ZrInSb2 [Amm2]
functional: MACE-MPA-0 (machine-learned potential)
lowest optical phonon at the zone centre (negative if imaginary): 67.26 cm⁻¹